With HSE06 on r2SCAN geometries, we obtain for an O atom (bonded to 3 Ga; 2.55 Å from the defect) at an O vacancy holding one H (charge -1; as H on metal; the missing O was bonded to 1 In, 1 Ga and 1 Zn; nearest metals In at 1.6 Å, Ga at 1.7 Å, Zn at 2.5 Å, Zn at 2.7 Å and Ga at 3.7 Å) in amorphous InGaZnO4 (remark: such values missed their lab check; a learned potential made the glass; metals trap two of the electrons, and in HSE06 such forms are almost never as stable as charge +1) a ¹⁷O NMR quadrupolar coupling parameter C_Q of 5.90 MHz.